Calculated properties

r²SCAN run on underdense amorphous InGaZnO4 of density 4.75 g/cm³, In atom (bonded to 5 O; 2.77 Å from the defect) at interstitial H (charge -1; as a hydroxyl; nearest metals Zn at 2.6 Å, In at 2.8 Å, In at 2.8 Å, Zn at 2.9 Å and Zn at 3.1 Å) (remark: such values missed their lab check, which had only other elements; a learned potential made the glass; it may ionize in a larger cell; metals trap two of the electrons, and in HSE06 such forms are almost never as stable as charge +1) finished: quadrupole coupling C_Q of ¹¹⁵In = 192 MHz, field-gradient asymmetry η = 0.47